Relaxed structures from a DFT study of W on Hf's site near the interface of amorphous HfO2 on monolayer WS2

They can include metastable forms and reference structures, such as a clean host or a free molecule. Learned potentials proposed many of the starting structures, and made any amorphous part.

A periodic cell (H8Hf45O96S32W17), relaxed in HSE06+D3(BJ):
198
Lattice="12.6808 0 0 0 10.9819 0 0 0 19.6542" pbc="T T T"
S 1.482 1.47 1.516
S 4.623 1.476 1.531
S 7.781 1.47 1.493
S 10.989 1.473 1.501
S 3.055 4.213 1.542
S 6.204 4.211 1.519
S 9.395 4.196 1.502
S 12.577 4.2 1.503
S 10.983 6.937 1.47
S 1.48 6.954 1.502
S 4.621 6.976 1.548
S 7.786 6.95 1.495
S 3.069 9.72 1.51
S 6.209 9.716 1.524
S 9.396 9.714 1.486
S 12.591 9.715 1.469
W 12.572 0.547 3.049
W 9.382 0.556 3.025
W 7.801 3.299 3.048
W 9.386 6.041 3.03
W 12.568 6.039 3.04
W 1.479 8.789 3.04
W 7.803 8.783 3.038
W 11 8.779 3.004
W 3.047 0.554 3.083
W 6.215 0.557 3.072
W 1.468 3.294 3.079
W 4.636 3.3 3.087
W 10.982 3.3 3.057
W 3.049 6.046 3.08
W 6.218 6.045 3.07
W 4.635 8.8 3.081
S 9.415 9.681 4.537
S 1.451 1.462 4.627
S 4.633 1.468 4.636
S 7.811 1.471 4.599
S 10.954 1.451 4.579
S 3.049 4.22 4.638
S 6.234 4.217 4.62
S 9.39 4.221 4.596
S 12.559 4.224 4.61
S 1.458 6.965 4.606
S 4.639 6.963 4.631
S 7.818 6.963 4.597
S 10.968 6.956 4.563
S 3.043 9.698 4.625
S 6.237 9.703 4.622
S 12.573 9.69 4.561
H 8.785 10.025 6.68
H 11.394 8.208 6.862
H 8.862 3.383 7.086
O 12.266 7.97 7.185
O 11.734 10.65 7.2
O 11.757 2.583 7.273
O 8.96 10.719 7.314
Hf 10.52 1.121 7.478
H 6.178 5.462 7.453
O 1.946 10.758 7.509
O 2.288 2.799 7.575
O 6.694 6.273 7.562
O 8.81 2.785 7.843
O 5.241 3.783 7.832
O 3.788 6.392 7.787
O 1.356 5.076 7.967
O 5.051 0.989 8.175
O 4.064 9.385 8.212
Hf 0.479 9.745 8.182
Hf 3.417 4.37 8.383
Hf 12.676 6.376 8.437
Hf 3.009 1.115 8.546
Hf 0.431 3.225 8.532
O 11.362 4.887 8.546
O 7.458 8.935 8.483
Hf 6.599 2.576 8.653
O 1.451 7.902 8.876
Hf 5.806 10.115 8.85
W 3.528 7.698 8.961
O 7.381 0.651 9.254
Hf 7.243 6.969 9.281
O 10.326 0.693 9.387
O 0.874 1.413 9.354
O 9.181 6.345 9.352
O 10.528 8.737 9.429
Hf 9.013 9.982 9.383
O 7.506 4.356 9.547
Hf 9.644 4.353 9.664
O 5.409 8.024 9.724
O 3.348 2.92 9.836
O 3.384 5.465 10.2
O 0.375 9.879 10.198
O 2.998 0.2 10.362
O 0.884 3.935 10.408
O 12.365 6.648 10.405
O 5.971 2.522 10.51
O 11.17 3.128 10.504
O 5.639 10.587 10.765
Hf 10.198 7.377 10.919
O 3.009 8.199 10.856
O 8.357 8.436 10.864
O 8.587 2.657 10.992
O 6.516 6.127 11.066
Hf 1.079 0.62 11.193
Hf 0.857 8.188 11.204
Hf 10.271 1.527 11.282
O 10.321 5.34 11.332
Hf 4.601 6.776 11.329
O 8.822 10.867 11.294
Hf 7.058 1.008 11.383
Hf 2.772 3.923 11.521
Hf 6.818 4.116 11.563
Hf 12.248 4.697 11.754
Hf 3.922 10.115 11.837
O 11.595 8.298 12.113
O 11.961 0.741 12.211
O 1.451 5.436 12.156
O 1.82 2.168 12.275
O 4.867 4.38 12.264
O 1.87 10.116 12.407
O 5.158 8.543 12.462
Hf 8.207 9.255 12.767
O 6.812 2.387 13.007
O 8.169 4.649 13.044
O 9.258 7.371 13.005
O 4.395 0.483 13.119
O 1.401 7.856 13.073
O 7.038 10.824 13.125
O 9.742 1.671 13.268
O 3.71 6.533 13.259
O 12.27 3.542 13.403
O 9.882 9.815 13.546
O 2.775 3.982 13.716
O 12.091 6.129 13.69
Hf 11.106 0.358 14.149
Hf 1.762 6.073 14.064
Hf 11.007 7.94 14.068
Hf 1.308 2.558 14.223
O 5.999 5.98 14.234
Hf 8.497 2.985 14.284
Hf 5.005 7.781 14.321
Hf 5.827 0.858 14.413
Hf 8.032 6.266 14.415
O 7.178 8.308 14.404
Hf 1.537 9.423 14.407
Hf 4.605 4.5 14.457
O 12.19 9.596 14.542
O 1.685 0.492 14.71
O 3.487 9.054 14.859
O 4.765 2.498 15.123
Hf 11.521 4.758 15.217
O 9.964 6.167 15.184
O 12.408 1.711 15.379
O 0.897 4.525 15.36
O 1.253 7.534 15.423
O 7.477 1.749 15.514
O 10.148 3.241 15.457
O 7.778 4.51 15.513
O 3.358 5.748 15.558
O 5.673 10.262 15.639
O 10.138 0.522 15.838
O 9.957 8.683 15.902
O 2.234 2.554 16.152
O 5.198 7.795 16.375
O 11.953 6.453 16.532
O 7.811 6.924 16.498
O 5.259 4.479 16.622
Hf 7.013 8.879 16.597
O 1.604 9.634 16.699
Hf 1.255 0.677 16.757
Hf 3.84 9.46 16.865
Hf 11.191 2.042 17.065
Hf 4.215 2.431 17.092
Hf 10.146 7.089 17.147
O 11.79 4.017 17.191
O 8.043 10.486 17.17
O 3.319 0.499 17.311
Hf 1.189 3.947 17.332
Hf 7.172 5.046 17.334
Hf 0.788 7.681 17.309
O 12.029 0.096 17.447
Hf 10.226 10.152 17.38
Hf 7.721 1.524 17.482
Hf 3.764 5.933 17.496
O 3.024 7.866 17.838
O 5.783 1.537 17.914
O 1.601 5.872 17.921
O 0.526 2.17 18.047
O 11.59 8.432 17.978
O 7.805 3.405 18.125
O 3.224 3.944 18.079
O 5.597 9.461 18.148
O 9.702 1.236 18.215
O 9.127 5.639 18.256
O 8.955 8.496 18.294
O 5.648 6.05 18.54
H 5.77 10.354 18.472
H 9.497 4.843 18.646
H 5.807 6.825 19.082
H 8.843 8.334 19.231

A periodic cell (H8Hf45O96S32W17, charge -1, net moment 1 μB), relaxed in HSE06+D3(BJ):
198
Lattice="12.6808 0 0 0 10.9819 0 0 0 19.6542" pbc="T T T"
S 1.469 1.492 1.518
S 4.609 1.498 1.532
S 7.766 1.493 1.494
S 10.977 1.493 1.514
S 3.042 4.232 1.542
S 6.193 4.228 1.523
S 9.384 4.214 1.507
S 12.564 4.216 1.507
S 1.466 6.973 1.499
S 4.61 7 1.544
S 7.775 6.968 1.495
S 10.971 6.953 1.472
S 3.057 9.743 1.506
S 6.197 9.744 1.521
S 9.385 9.731 1.488
S 12.582 9.737 1.467
W 9.356 0.576 3.024
W 12.566 0.562 3.048
W 7.789 3.319 3.048
W 9.374 6.057 3.029
W 12.555 6.056 3.036
W 1.467 8.809 3.032
W 7.78 8.803 3.032
W 10.998 8.796 2.997
W 3.03 0.575 3.078
W 6.201 0.579 3.069
W 1.457 3.313 3.078
W 4.62 3.323 3.084
W 10.966 3.324 3.061
W 3.038 6.065 3.071
W 6.201 6.063 3.064
W 4.625 8.825 3.072
S 9.402 9.694 4.522
S 1.441 1.482 4.621
S 4.618 1.489 4.627
S 7.794 1.493 4.596
S 10.937 1.465 4.575
S 3.038 4.245 4.631
S 6.22 4.239 4.612
S 9.375 4.242 4.596
S 12.55 4.245 4.605
S 1.45 6.984 4.592
S 4.626 6.988 4.617
S 7.802 6.983 4.585
S 10.957 6.976 4.554
S 3.033 9.717 4.611
S 6.223 9.725 4.614
S 12.567 9.707 4.551
H 8.829 10.03 6.647
H 11.497 8.142 6.704
H 8.854 3.379 7.074
O 12.309 7.956 7.181
O 11.738 10.652 7.218
O 11.762 2.583 7.293
O 8.962 10.706 7.314
Hf 10.519 1.123 7.445
H 6.181 5.461 7.436
O 1.943 10.748 7.528
O 2.297 2.789 7.583
O 6.692 6.269 7.577
O 8.811 2.795 7.843
O 5.248 3.776 7.84
O 3.796 6.389 7.798
O 1.366 5.068 7.979
O 5.055 0.984 8.182
Hf 0.474 9.73 8.182
O 4.05 9.387 8.257
Hf 3.424 4.365 8.38
Hf 0.002 6.366 8.437
Hf 3.013 1.104 8.548
Hf 0.442 3.217 8.536
O 7.459 8.929 8.493
Hf 6.608 2.571 8.649
O 11.367 4.883 8.55
Hf 5.81 10.111 8.848
O 1.45 7.886 8.912
W 3.531 7.684 8.982
O 7.385 0.647 9.253
Hf 7.249 6.965 9.286
O 10.315 0.704 9.37
O 0.888 1.415 9.368
O 9.188 6.34 9.351
O 10.539 8.738 9.437
Hf 9.023 9.98 9.371
O 7.511 4.352 9.553
Hf 9.649 4.348 9.657
O 5.414 8.009 9.733
O 3.353 2.924 9.842
O 3.382 5.471 10.2
O 0.383 9.874 10.202
O 3.008 0.202 10.373
O 0.884 3.934 10.416
O 12.36 6.641 10.408
O 5.977 2.516 10.509
O 11.171 3.128 10.511
O 5.648 10.579 10.766
Hf 10.203 7.372 10.919
O 3.018 8.191 10.878
O 8.364 8.428 10.866
O 8.588 2.647 10.99
O 6.531 6.122 11.076
Hf 1.088 0.612 11.199
Hf 0.861 8.178 11.203
Hf 10.276 1.518 11.271
O 10.319 5.335 11.334
Hf 4.614 6.761 11.342
O 8.828 10.859 11.288
Hf 7.066 1.002 11.381
Hf 2.769 3.926 11.52
Hf 6.824 4.109 11.564
Hf 12.246 4.697 11.757
Hf 3.93 10.103 11.835
O 11.6 8.293 12.115
O 11.964 0.736 12.207
O 1.452 5.441 12.158
O 1.824 2.166 12.279
O 4.87 4.39 12.257
O 1.879 10.111 12.412
O 5.175 8.536 12.465
Hf 8.209 9.247 12.766
O 6.813 2.381 13.007
O 8.175 4.641 13.045
O 9.263 7.364 13.008
O 4.401 0.466 13.124
O 1.401 7.852 13.078
O 7.047 10.821 13.126
O 9.744 1.666 13.262
O 3.714 6.534 13.269
O 12.274 3.54 13.405
O 9.884 9.809 13.542
O 2.778 3.982 13.715
O 12.092 6.125 13.694
Hf 11.107 0.355 14.145
Hf 1.765 6.072 14.069
Hf 11.009 7.937 14.072
Hf 1.31 2.557 14.224
O 6.004 5.978 14.231
Hf 8.499 2.977 14.286
Hf 5.016 7.783 14.327
Hf 5.832 0.847 14.418
Hf 8.037 6.259 14.418
O 7.187 8.3 14.408
Hf 1.539 9.418 14.411
Hf 4.607 4.501 14.463
O 12.193 9.595 14.538
O 1.687 0.487 14.708
O 3.488 9.045 14.863
O 4.766 2.491 15.117
Hf 11.523 4.753 15.222
O 9.968 6.161 15.188
O 12.408 1.707 15.374
O 0.9 4.521 15.362
O 1.247 7.529 15.428
O 7.481 1.741 15.517
O 10.151 3.235 15.454
O 7.779 4.503 15.511
O 3.357 5.743 15.563
O 5.676 10.245 15.635
O 10.141 0.514 15.832
O 9.962 8.673 15.899
O 2.234 2.55 16.149
O 5.201 7.785 16.378
O 11.954 6.444 16.544
O 7.816 6.912 16.496
O 5.262 4.476 16.608
Hf 7.018 8.864 16.615
O 1.605 9.63 16.699
Hf 1.258 0.672 16.755
Hf 3.844 9.455 16.869
Hf 11.194 2.034 17.066
Hf 4.216 2.428 17.088
O 11.793 4.008 17.188
Hf 10.148 7.085 17.155
O 8.045 10.48 17.156
O 3.322 0.493 17.3
Hf 1.192 3.942 17.336
Hf 7.179 5.037 17.34
Hf 0.79 7.677 17.319
O 12.032 0.089 17.436
Hf 10.226 10.148 17.382
Hf 7.72 1.514 17.489
Hf 3.767 5.929 17.503
O 3.022 7.86 17.83
O 5.781 1.534 17.902
O 1.604 5.866 17.917
O 0.526 2.162 18.038
O 11.587 8.433 17.971
O 7.814 3.394 18.114
O 3.226 3.939 18.07
O 5.597 9.446 18.146
O 9.705 1.221 18.205
O 9.124 5.632 18.251
O 8.945 8.493 18.285
O 5.649 6.017 18.533
H 5.771 10.319 18.519
H 9.485 4.874 18.716
H 5.792 6.677 19.216
H 8.83 8.363 19.228

A periodic cell (H8Hf46O96S32W16), relaxed in r2SCAN+rVV10:
198
Lattice="12.6808 0 0 0 10.9819 0 0 0 19.6542" pbc="T T T"
S 11.097 6.95 1.449
S 1.599 1.49 1.507
S 4.733 1.497 1.53
S 7.884 1.489 1.477
S 11.102 1.489 1.473
S 0.015 4.217 1.488
S 3.17 4.238 1.548
S 6.309 4.232 1.517
S 9.501 4.209 1.482
S 1.598 6.971 1.502
S 7.888 6.967 1.485
S 0.028 9.727 1.453
S 3.183 9.736 1.51
S 6.317 9.735 1.52
S 9.509 9.729 1.46
S 4.727 6.999 1.558
W 0.001 0.564 3.043
W 9.495 0.574 3.013
W 7.912 3.317 3.049
W 11.093 3.316 3.047
W 9.496 6.056 3.022
W 12.679 6.054 3.042
W 7.917 8.803 3.04
W 11.114 8.795 2.996
W 3.158 0.572 3.094
W 6.327 0.576 3.081
W 1.58 3.311 3.087
W 4.747 3.32 3.104
W 3.16 6.066 3.106
W 6.328 6.064 3.084
W 1.591 8.806 3.051
W 4.748 8.82 3.099
S 9.536 9.702 4.543
S 1.554 1.476 4.645
S 7.932 1.49 4.612
S 11.062 1.47 4.581
S 6.351 4.235 4.647
S 9.505 4.237 4.605
S 12.663 4.236 4.625
S 1.56 6.983 4.636
S 7.936 6.982 4.613
S 11.073 6.969 4.566
S 6.356 9.722 4.647
S 12.679 9.711 4.575
S 4.745 1.485 4.662
S 3.156 4.235 4.671
S 4.755 6.984 4.666
S 3.152 9.718 4.652
H 8.776 9.962 6.678
H 11.338 8.276 6.811
H 8.813 3.472 7.121
O 12.197 8.028 7.173
O 11.66 10.695 7.174
O 11.661 2.592 7.293
O 8.863 10.673 7.319
H 6.098 5.57 7.37
Hf 10.41 1.137 7.464
O 3.622 6.275 7.499
O 6.73 6.287 7.535
O 2.174 2.815 7.55
O 1.92 10.669 7.59
O 5.191 3.818 7.792
O 8.738 2.865 7.877
O 1.228 5.082 8.013
O 4.246 9.355 7.97
O 4.991 1.101 8.137
Hf 0.352 9.777 8.235
Hf 3.354 4.447 8.279
Hf 12.559 6.403 8.417
Hf 2.934 1.169 8.531
O 11.272 4.885 8.54
Hf 0.332 3.232 8.559
O 7.356 8.914 8.578
Hf 6.539 2.668 8.653
Hf 3.461 7.741 8.741
Hf 5.816 10.268 8.706
O 1.36 7.91 8.863
O 7.352 0.732 9.209
Hf 7.166 6.893 9.333
O 10.272 0.692 9.371
O 0.805 1.387 9.353
O 9.165 6.355 9.368
O 10.522 8.754 9.423
Hf 8.967 9.95 9.397
O 7.404 4.469 9.582
Hf 9.591 4.368 9.674
O 5.243 7.573 9.722
O 3.277 2.919 9.809
O 3.463 5.514 10.122
O 2.975 0.164 10.311
O 0.339 9.849 10.254
O 0.853 3.917 10.442
O 12.32 6.632 10.398
O 5.909 2.552 10.516
O 11.15 3.13 10.471
O 5.619 10.517 10.661
Hf 10.177 7.373 10.936
O 3.027 8.138 10.883
O 8.352 8.439 10.878
O 8.547 2.695 10.953
Hf 1.062 0.598 11.201
Hf 0.898 8.136 11.193
Hf 6.987 1.004 11.349
Hf 10.236 1.539 11.262
O 6.587 6.164 11.287
O 8.767 10.888 11.273
O 10.288 5.332 11.361
Hf 2.719 3.91 11.466
Hf 4.598 6.635 11.484
Hf 6.803 4.128 11.598
Hf 3.897 10.026 11.749
Hf 12.223 4.722 11.766
O 1.462 5.507 12.11
O 11.585 8.275 12.125
O 11.934 0.751 12.196
O 4.81 4.477 12.242
O 1.832 2.148 12.271
O 5.186 8.497 12.442
O 1.875 10.102 12.407
Hf 8.175 9.252 12.768
O 6.763 2.383 12.993
O 9.242 7.359 13.014
O 4.385 0.408 13.055
O 8.173 4.62 13.066
O 1.359 7.853 13.099
O 7 10.823 13.099
O 9.708 1.675 13.251
O 12.263 3.529 13.387
O 3.689 6.567 13.392
O 9.862 9.821 13.524
O 2.738 3.999 13.694
O 12.079 6.106 13.69
Hf 11.082 0.362 14.14
Hf 1.72 6.062 14.08
Hf 10.995 7.933 14.065
Hf 1.3 2.55 14.218
Hf 8.459 2.955 14.296
O 5.962 6.005 14.268
Hf 5.763 0.828 14.39
Hf 8.008 6.25 14.407
Hf 5.035 7.869 14.364
O 7.189 8.312 14.431
Hf 1.518 9.42 14.409
Hf 4.556 4.528 14.505
O 12.166 9.602 14.557
O 1.68 0.49 14.706
O 3.454 9.047 14.896
O 4.719 2.487 15.101
Hf 11.484 4.735 15.225
O 9.934 6.139 15.184
O 12.386 1.706 15.376
O 0.856 4.509 15.366
O 1.239 7.521 15.446
O 7.425 1.715 15.505
O 10.111 3.215 15.471
O 7.734 4.486 15.515
O 3.261 5.659 15.636
O 5.649 10.19 15.589
O 10.104 0.516 15.83
O 9.908 8.677 15.892
O 2.216 2.555 16.153
O 5.173 7.761 16.42
O 11.921 6.454 16.522
O 7.796 6.897 16.5
O 5.229 4.455 16.633
Hf 7.013 8.852 16.635
O 1.569 9.626 16.723
Hf 1.228 0.669 16.756
Hf 3.805 9.444 16.898
Hf 11.162 2.033 17.071
Hf 4.188 2.427 17.088
Hf 10.104 7.075 17.136
O 11.755 4.015 17.203
O 8.017 10.485 17.158
O 3.298 0.489 17.309
Hf 1.165 3.944 17.339
Hf 7.149 5.029 17.339
Hf 0.75 7.676 17.327
O 12.001 0.082 17.439
Hf 10.195 10.141 17.378
Hf 7.695 1.514 17.471
Hf 3.729 5.919 17.54
O 5.756 1.512 17.903
O 2.99 7.854 17.873
O 1.551 5.864 17.957
O 11.534 8.431 17.98
O 0.499 2.162 18.05
O 7.788 3.39 18.134
O 3.195 3.921 18.112
O 9.678 1.221 18.22
O 5.574 9.485 18.151
O 9.106 5.624 18.259
O 8.871 8.481 18.276
H 5.742 10.391 18.461
O 5.633 6.02 18.554
H 9.491 4.831 18.651
H 5.798 6.791 19.11
H 8.751 8.282 19.21

A periodic cell (H16Hf91O192S64W33, charge +2), relaxed in HSE06+D3(BJ):
396
Lattice="12.6809 10.9819 0 -12.6808 10.9819 0 0 0 19.6542" pbc="T T T"
S 1.373 1.444 1.549
S -3.378 4.17 1.525
S -0.202 4.171 1.537
S -4.983 6.923 1.502
S -1.793 6.909 1.494
S 1.377 6.922 1.526
S 7.691 6.927 1.509
S -9.716 9.696 1.52
S -6.572 9.692 1.534
S -3.383 9.683 1.499
S -0.193 9.684 1.487
S 2.964 9.689 1.52
S 6.11 9.687 1.536
S 9.291 9.695 1.517
S -8.161 12.432 1.546
S -4.997 12.425 1.505
S -1.791 12.427 1.518
S 1.378 12.422 1.523
S 4.525 12.426 1.532
S 7.691 12.424 1.513
S 10.891 12.43 1.542
S -6.578 15.161 1.534
S -3.385 15.152 1.517
S -0.208 15.155 1.508
S 2.95 15.165 1.536
S 6.112 15.162 1.521
S -1.802 17.897 1.486
S 1.375 17.912 1.499
S 4.525 17.929 1.538
S -0.199 20.678 1.49
S 2.947 4.179 1.571
S 4.514 6.943 1.56
W -4.981 8.755 3.046
W -1.783 8.751 3.024
W -3.4 11.509 3.038
W -3.396 16.995 3.046
W -0.211 16.994 3.045
W -1.783 19.735 3.024
W 1.373 19.74 3.047
W -0.211 0.513 3.086
W -1.798 3.278 3.09
W 1.366 3.265 3.115
W -6.562 6.017 3.067
W -3.392 6.017 3.051
W -0.214 6.013 3.069
W 2.949 6.016 3.102
W 6.12 6.016 3.08
W -8.145 8.768 3.082
W 1.377 8.761 3.057
W 4.534 8.773 3.09
W 7.697 8.755 3.058
W -9.733 11.507 3.1
W -6.566 11.511 3.083
W -0.209 11.502 3.062
W 2.946 11.51 3.087
W 6.114 11.512 3.081
W 9.28 11.515 3.061
W 1.366 14.25 3.081
W -8.144 14.252 3.107
W -4.978 14.252 3.062
W -1.798 14.256 3.07
W 4.534 14.256 3.082
W 7.701 14.254 3.063
W 2.949 17.001 3.072
S -3.399 4.2 4.618
S -0.222 4.202 4.643
S -4.971 6.937 4.604
S -1.813 6.937 4.593
S 1.362 6.94 4.628
S 4.546 6.939 4.638
S 7.716 6.933 4.611
S 9.309 9.648 4.558
S -9.739 9.659 4.629
S -6.546 9.671 4.628
S -3.377 9.653 4.551
S -0.21 9.665 4.577
S 2.945 9.675 4.632
S 6.13 9.679 4.637
S -4.969 12.424 4.613
S -1.829 12.403 4.592
S 1.355 12.42 4.633
S 4.528 12.429 4.637
S 7.699 12.429 4.621
S 10.855 12.412 4.618
S -6.542 15.173 4.632
S -3.389 15.174 4.612
S -0.218 15.184 4.613
S 2.952 15.18 4.631
S 6.125 15.175 4.622
S -1.809 17.909 4.574
S 1.363 17.915 4.608
S 4.538 17.912 4.626
S -0.207 20.625 4.588
S 1.356 1.423 4.655
S 2.958 4.193 4.664
S -8.143 12.416 4.652
H 9.021 9.993 6.674
H -3.868 10.065 6.694
H -1.359 18.555 6.824
H -3.772 3.412 7.03
H -1.275 8.218 7.066
O 11.798 10.727 7.192
O -0.868 13.566 7.16
H -3.779 14.428 7.19
O -0.365 7.991 7.276
O -3.619 10.728 7.339
O -0.797 10.729 7.273
O -0.83 2.613 7.417
H 6.327 5.5 7.444
O 9.042 10.666 7.36
H 6.148 16.487 7.449
O -0.564 18.626 7.358
O 2.482 2.551 7.526
Hf -2.096 12.123 7.492
Hf 10.548 12.164 7.492
O 2.407 13.791 7.475
O -6.003 6.307 7.564
O 3.821 6.348 7.616
O 6.834 6.308 7.606
O 2.172 10.753 7.599
O 1.365 15.997 7.664
O 8.85 13.81 7.799
O -7.281 14.845 7.789
O 3.542 17.578 7.785
O 1.463 4.925 7.936
O -8.447 9.917 7.88
O 5.235 14.878 7.878
O -10.821 9.979 7.958
O -3.845 13.833 7.95
O 4.254 9.1 8.086
Hf 0.632 9.76 8.148
O 5.096 12.023 8.091
Hf 3.549 4.271 8.295
O -7.536 12.158 8.304
Hf 0.565 14.143 8.334
Hf 3.404 15.617 8.332
O -1.434 5.097 8.434
Hf 0.096 6.29 8.363
Hf -9.633 11.702 8.427
Hf -0.049 20.426 8.39
Hf 0.702 3.05 8.521
O -5.194 9.012 8.509
O -1.491 15.829 8.461
O 1.753 7.864 8.578
Hf -9.477 8.307 8.624
O 7.423 8.926 8.622
Hf 3.101 12.25 8.565
Hf 6.633 13.686 8.628
Hf 5.926 10.277 8.74
Hf -6.044 13.597 8.715
Hf 0.05 17.055 8.656
W 3.618 7.605 8.834
Hf -6.769 10.264 8.892
O 1.215 18.735 9.105
O 7.422 11.661 9.192
O 1.073 1.252 9.293
Hf -5.535 7.083 9.257
O -5.23 11.679 9.287
O -3.608 6.428 9.43
Hf 7.306 6.87 9.399
Hf 9.061 9.974 9.415
Hf -3.632 10.054 9.425
O -2.307 11.729 9.413
O 10.374 11.698 9.395
O 0.941 12.443 9.36
O -3.41 17.389 9.426
O -1.981 19.827 9.439
O -2.142 8.795 9.482
O 7.549 15.327 9.548
Hf -2.985 4.472 9.609
O -7.435 8.122 9.565
O 5.298 7.555 9.746
Hf -3.016 15.355 9.7
O -5.17 15.515 9.656
O 3.4 3.041 9.829
O 3.254 14.012 9.809
O 3.559 5.638 10.036
O 0.69 15.352 9.986
O 0.546 9.82 10.145
O -0.053 6.647 10.29
O -9.55 11.158 10.346
O 3.582 16.47 10.255
O 0.341 20.861 10.342
O 0.904 3.857 10.406
O 3.09 11.228 10.357
O -1.547 3.219 10.516
O 5.978 13.504 10.474
O -6.655 13.574 10.584
O -1.469 14.143 10.606
O -0.403 17.6 10.61
O 5.692 10.495 10.653
O 3.032 19.308 10.745
O 3.082 8.098 10.755
O -6.94 10.619 10.835
Hf -2.536 7.457 10.925
O -4.35 8.522 10.91
O 8.483 8.462 10.886
O -6.272 6.161 11.012
O 8.553 13.597 11.017
O -4.07 13.678 11.004
Hf -2.405 18.325 11.021
Hf -11.53 11.573 11.209
Hf 1.153 11.605 11.182
Hf 0.864 19.152 11.244
O -2.24 5.452 11.272
O 6.647 6.215 11.335
Hf 0.936 8.159 11.271
O -3.824 10.927 11.337
O 8.861 10.896 11.284
Hf -2.36 12.536 11.326
Hf 10.301 12.563 11.281
Hf 4.547 17.948 11.261
Hf 7.089 12.001 11.365
O -2.371 16.307 11.422
Hf 2.785 3.901 11.513
Hf -5.574 12.059 11.466
Hf 4.658 6.611 11.555
Hf 3.017 14.93 11.583
Hf 6.855 15.105 11.554
Hf -0.37 4.728 11.745
Hf -5.787 15.153 11.651
Hf -0.415 15.661 11.728
Hf 3.979 10.092 11.79
Hf -8.672 10.184 11.907
O 1.559 5.471 12.116
O -1.009 8.225 12.093
O 1.524 16.265 12.146
O -0.648 0.816 12.19
O 4.854 4.527 12.212
O -0.654 11.7 12.194
O 1.794 13.263 12.185
O -1.039 19.347 12.188
O 1.924 2.169 12.272
O 5.156 8.496 12.44
O 1.949 10.093 12.38
O -10.715 10.168 12.448
O 4.95 15.137 12.363
O -7.51 8.573 12.498
Hf -4.452 9.305 12.817
Hf 8.303 9.271 12.784
O -4.459 4.654 13.001
O -3.4 7.399 13.004
O 4.486 11.458 13.041
O 6.872 13.335 13.006
O -3.335 18.364 13.041
O 1.5 7.853 13.105
O 7.06 10.791 13.07
O -8.194 11.569 13.139
O -5.832 13.443 13.072
O -4.422 15.639 13.12
O 3.771 17.463 13.109
O 1.541 18.826 13.064
O -5.567 10.897 13.216
O -2.876 12.671 13.303
O 9.811 12.673 13.269
O -0.326 3.558 13.368
O -0.381 14.536 13.444
O 3.772 6.559 13.456
O -2.72 9.81 13.518
O 9.948 9.855 13.577
O 2.841 3.996 13.727
O -0.505 6.126 13.686
O -0.496 17.132 13.704
O 2.862 14.936 13.789
Hf 1.828 17.035 14.041
Hf 1.797 6.052 14.106
Hf -1.634 7.929 14.068
Hf 11.189 11.371 14.143
Hf -1.593 18.938 14.123
Hf 1.389 2.563 14.238
O -6.628 5.936 14.187
Hf -1.506 11.335 14.157
Hf 1.336 13.564 14.208
O 6.041 6.034 14.276
Hf -7.676 7.689 14.34
Hf 8.544 13.964 14.27
Hf -4.612 6.273 14.401
Hf 5.133 7.912 14.39
O -5.504 8.307 14.402
O 7.272 8.319 14.421
Hf 1.599 9.427 14.429
Hf 5.893 11.807 14.396
Hf -4.117 13.985 14.357
Hf 1.613 20.41 14.427
O -0.436 9.571 14.536
Hf -6.804 11.894 14.5
Hf 4.703 15.407 14.497
Hf -4.585 17.26 14.454
Hf 4.631 4.577 14.58
O -0.409 20.609 14.555
O -10.918 11.489 14.731
O 1.711 11.483 14.669
O -9.112 9.068 14.854
O 3.54 9.09 14.9
O -2.671 6.165 15.146
Hf -1.118 4.752 15.213
O 4.822 13.409 15.155
O -7.866 13.531 15.193
Hf -1.089 15.753 15.228
O -2.653 17.149 15.214
O -0.207 1.738 15.377
O -2.49 3.244 15.45
O 0.928 4.507 15.362
O 1.331 7.528 15.447
O -0.224 12.701 15.391
O 0.979 15.522 15.37
O 1.322 18.513 15.41
O -4.87 4.503 15.487
O 7.534 12.707 15.492
O -2.473 14.238 15.508
O 3.515 16.861 15.47
O 5.756 10.167 15.556
O -5.154 12.764 15.582
O -4.866 15.515 15.563
O 3.301 5.652 15.686
O -6.974 10.323 15.72
O -2.491 11.501 15.828
O 10.221 11.515 15.835
O -2.709 8.684 15.883
O -2.639 19.666 15.915
O 2.29 2.571 16.177
O 2.276 13.522 16.151
O -7.416 7.801 16.365
O 5.223 7.781 16.437
O -0.696 6.479 16.493
O -4.818 6.911 16.469
O 7.872 6.946 16.534
O -0.657 17.455 16.532
Hf -5.607 8.881 16.605
O 5.307 15.45 16.599
Hf 7.073 8.885 16.665
O -11.005 9.644 16.686
O 1.631 9.639 16.698
Hf 1.283 11.666 16.749
O -7.381 15.519 16.675
Hf -11.363 11.674 16.772
Hf 3.857 9.44 16.916
Hf -8.762 9.489 16.869
Hf -1.43 2.054 17.069
Hf -2.509 7.092 17.13
O 8.114 10.492 17.143
Hf -1.443 13.037 17.078
Hf 4.254 13.368 17.113
O -0.851 4.039 17.186
O -4.595 10.507 17.171
Hf -8.43 13.431 17.157
O -0.817 15.012 17.2
Hf -2.458 18.079 17.177
Hf 1.233 3.968 17.346
Hf -5.46 5.043 17.323
Hf 0.807 7.683 17.323
O -9.313 11.495 17.348
O 3.352 11.468 17.323
Hf 1.255 14.92 17.341
Hf 0.866 18.675 17.303
Hf -2.427 10.163 17.373
Hf 10.304 10.162 17.377
O -0.614 11.079 17.439
Hf -5.448 16.054 17.39
O 12.1 11.09 17.453
Hf 7.786 12.506 17.469
Hf 3.828 16.939 17.466
Hf 3.796 5.939 17.585
Hf -4.929 12.52 17.552
O 3.094 18.86 17.821
O 3.037 7.877 17.893
O 5.843 12.467 17.898
O 1.689 16.859 17.881
O 1.602 5.886 17.971
O -1.083 8.43 17.971
O -6.864 12.554 17.98
O 3.291 14.93 18.049
O -1.016 19.424 17.987
O 0.565 2.193 18.051
O 3.256 3.955 18.145
O 5.636 9.559 18.134
O 0.575 13.145 18.053
O 7.834 14.382 18.112
O -3.518 5.632 18.237
O -7.013 9.397 18.172
O -2.93 12.217 18.219
O 9.757 12.224 18.207
O -4.819 14.406 18.166
O -3.731 8.489 18.258
O 9.023 8.522 18.304
O -3.489 16.638 18.286
H 5.779 10.486 18.387
O 5.694 17.028 18.52
O 5.703 6.05 18.597
H -6.824 10.251 18.577
H -3.142 4.857 18.66
H -3.125 15.85 18.696
H -6.823 6.812 19.076
H -3.857 8.354 19.198
H 5.871 6.731 19.25
H 8.939 8.401 19.25
